DFT (PBEsol) predicts that orthorhombic AgInBi(100) [Immm, orthorhombic] (6.2 Å film) (remark: doubtful) has a DOS within ~0.2 eV of EF of 0.502 states/eV per atom.
PBEsol+DMFT predicts that tetragonal IrCo [I41/amd, tetragonal] has a maximum dynamically screened moment of a d shell in the paramagnetic state of 0.406 μ_B, a maximum instantaneous local moment of a d shell of 1.534 μ_B and an effective mass enhancement of 1.517.
r2SCAN meta-GGA predicts that the point defect Pt_Cr (site 2 of 3) in trigonal chromium(III) selenide [P-31c, trigonal] (1 in 16) has a ΔE_sub of 1.97 eV.
DFT-LDA predicts that the point defect S_Cl (site 2 of 4) in rhombohedral silver chloride [R3m, rhombohedral] (1 in 16) (remark: doubtful: the moment doesn't fit the electron count, so bands are partly filled on this k-mesh) has a total magnetization of the cell of 0.776 μ_B and a maximum local spin moment of 0.294 μ_B.